Computed values

PbBiVO5 (P-1)
functional: r2SCAN meta-GGA
ΔH<sub>f</sub>: -1.9 eV per atom

LiCdInS2 (R3m)
functional: DFT (PBEsol)
ΔH<sub>f</sub>: -0.7 eV per atom

tetragonal Cu<sub>2</sub>SO<sub>4</sub> (P-42<sub>1</sub>c)
functional: r2SCAN+D4
ΔH<sub>f</sub>: -1.0 eV per atom
experimental value: Cu2SO4 (Fddd): formation enthalpy = -748 kJ/mol (298.15 K)

cubic LuMgPd<sub>2</sub> (Fm-3m)
functional: DFT (PBEsol)
ΔH<sub>f</sub>: -0.8 eV per atom